{"formula": "ordered MgS0.2Se0.8", "sg": "#139", "xc": "HSE06", "theoretical minimum direct energy gap [eV]": 3.003}